Computed values

We ran r2SCAN+rVV10 on V2O5 in C2/m and found that its shear elastic modulus is 40 GPa and its modulus of elasticity is 102 GPa.

When CdGeN2 in P4_12_12 is calculated with HSE06 hybrid DFT, the calculated direct band gap is 2.17 eV.

We ran r2SCAN+rVV10 on an Ag2SeO3(011) slab in P2_1/c and found that its valence band maximum below the vacuum level is 5.4 eV.

We ran r2SCAN meta-GGA on Be6P3N in I-4m2 and found that its formation enthalpy is -0.4 eV atom⁻¹.